DFT results

Formula; Symmetry; Case; Functional; Remark; Result
HfZrO4; Pc; Sc on Hf's site next to Y on Hf's site, polar orthorhombic phase, Hf and Zr in alternate (001) planes, charge -1, spin 1/2, about C1 symmetry; PBEsol on HSE06 geometries; this charge is never the stable one; "sum of Hf atomic spin populations 0.00 electrons; sum of O atomic spin populations 1.02 electrons; sum of Sc atomic spin populations -0.01 electrons; sum of Y atomic spin populations 0.00 electrons; sum of Zr atomic spin populations -0.01 electrons"
monoclinic HfO2; P21/c; In on Hf's site next to Lu on Hf's site, charge -1, spin 1/2, about C1 symmetry; r2SCAN on HSE06 geometries; this charge is never the stable one; "sum of Hf atomic spin populations -0.03 electrons; sum of In atomic spin populations 0.00 electrons; sum of Lu atomic spin populations 0.01 electrons; sum of O atomic spin populations 1.02 electrons"